DFT results

## bare (0001)-oriented β-Si<sub>3</sub>N<sub>4</sub> surface, N atom (bonded to 2 C and Sn; N-C 1.37 to 1.46 Å, N-Sn 2.10 Å) of intact adsorbed Sn(NMe2)4, adsorption density 0.67 nm⁻²
r2SCAN+rVV10 results
remark: the surface is metastable, as it has a lower form
Δz above the uppermost heavy atom of the adsorbate-free surface: 2.5 angstrom

## H<sub>2</sub>O* → OH* + H* on Ru(0001) at a DMBD precoverage of 1.3 nm⁻², 1.59 nm² cell, dmbd: 2,3-dimethylbutadiene
harmonic transition-state theory on r2SCAN+rVV10//rev-vdW-DF2 results
remark: the same calculation in rev-vdW-DF2 missed its lab check on clean surfaces' barriers
200 °C forward rate constant, log10(k/s⁻¹): 6.6
300 °C forward rate constant, log10(k/s⁻¹): 7.6
400 °C forward rate constant, log10(k/s⁻¹): 8.4
log10 of the site-normalized backward rate constant in s⁻¹ at unit coverages, 300 °C: 3.2

## F-covered AlN(0001) (3 F per 4 topmost Al), surface Al atom (bonded to 3 N and F; 1.8 Å below the adsorbate-free surface's top heavy atom) beside intact adsorbed pyridine, adsorption density 1.00 nm⁻²
r2SCAN ΔSCF on r2SCAN+rVV10 geometries results
remark: its lab check passed, but had no case like this; the slab has an unscreened polarization field; a bond of the surface opens
screening component of the substrate-referenced aluminum 2p3/2 binding-energy shift: 0.29 eV

## amorphous indium zinc oxide with an atomic In:Zn ratio of 2:1, Zn atom (bonded to 4 O and 1 H; to 5 O without the defect; 2.21 Å from the defect) at an O vacancy holding two H (charge +2; as one H on metal and a hydroxyl; the missing O was bonded to 2 In and 2 Zn; nearest metals Zn at 2.2 Å, In at 2.2 Å, Zn at 2.3 Å, In at 2.6 Å and In at 2.9 Å)
LAK on r2SCAN geometries results
remark: such values missed their lab check; a learned potential made the glass; includes a lasting rearrangement of the glass
⁶⁷Zn NQCC (C_Q): 18.2 MHz